When HfZrIr2Co2In2 (space group P-4m2) (-0.8% biaxial strain in the (001) plane) is calculated with DFT-PBEsol, the net magnetic moment is 0.25 μB/atom. We ran HLE17 on hexagonal Gd2O3 (space group P-3m1) (+3.6% shear strain between [11-20] and [1-100]) and found that its net magnetic moment is 2.80 μB/atom. When MnSn₂TaO₈ (space group Imm2, no. 44) is calculated with DFT-HSE06, the net magnetic moment is 0.33 μB/atom. We ran DFT-PBEsol on FeNi3S4 (space group P-43m) (+3% biaxial strain in the (001) plane, other dimensions held) and found that its net magnetic moment is 0.09 μB/atom. When TiCoCuZn (space group F4̄3m, no. 216) is calculated with r2SCAN+SOC, the net magnetic moment is 0.38 μB/atom. We ran DFT-PBEsol on HgCrF₆ (space group R3̄, no. 148) and found that its net magnetic moment is 0.25 μB/atom. When LaCrO₃ (space group Imma, no. 74) is calculated with DFT-HSE06, the net magnetic moment is 0.00 μB/atom. When Nb₂VS₂Se₄ (space group P3m1, no. 156) is calculated with mBEEF, the net magnetic moment is 0.12 μB/atom. We ran DFT-PBEsol on Mg₃ZnV₂O₈ (space group R3̄m, no. 166) and found that its net magnetic moment is 0.14 μB/atom. When BaSrLaFeO6 (space group F-43m) is calculated with DFT-r2SCAN (remark: not the ground state), the net magnetic moment is 0.30 μB/atom. When Be₅Fe (space group F4̄3m, no. 216) (spins alternating (001) planes) is calculated with PBEsol+SOC, the net magnetic moment is 0.00 μB/atom. When SrCrF6 (space group R-3m) is calculated with BLYP, the net magnetic moment is 0.25 μB/atom. We ran DFT (LDA) on W₂VO₆ (space group P4₂/mnm, no. 136) and found that its net magnetic moment is 0.19 μB/atom. When UCuBi₂ (space group P4/nmm, no. 129) is calculated with DFT-PBEsol (remark: not the ground state), the net magnetic moment is 0.60 μB/atom. We ran DFT-PBEsol on MgMn₂SeTe₂ (space group Immm, no. 71) (remark: not the ground state) and found that its net magnetic moment is 1.56 μB/atom. When Ca₂Co₂CuO₅ (space group Amm2, no. 38) is calculated with DFT (LDA), the net magnetic moment is 0.41 μB/atom. We ran DFT-r2SCAN on Fe₂Co₅Ni (space group I4/mmm, no. 139) (-1% uniaxial strain along [001]) and found that its net magnetic moment is 1.91 μB/atom. When PtIrNi (space group P3m1, no. 156) is calculated with DFT-PBEsol, the net magnetic moment is 0.20 μB/atom. When Pb₂FeNbO₆ (space group Fm3̄m, no. 225) is calculated with MS2 (remark: not the ground state), the net magnetic moment is 0.10 μB/atom. When Fe₄Co₃PtB₄ (space group Amm2, no. 38) is calculated with DFT-PBEsol, the net magnetic moment is 0.82 μB/atom. We ran DFT-r2SCAN on BaAg₂IrF₈ (space group P2/m, no. 10) (+3% biaxial strain in the (100) plane) and found that its net magnetic moment is 0.08 μB/atom. We ran DFT-HSE06 on Cr₂VNb₂N₅ (space group P1, no. 1) (Cm order) and found that its net magnetic moment is 0.67 μB/atom. We ran DFT-r2SCAN on Pt5CoAl4 (space group P4/mmm) and found that its net magnetic moment is 0.22 μB/atom. When LaNiO₆Br (space group P312, no. 149) (spins parallel) is calculated with AM05, the net magnetic moment is 0.22 μB/atom.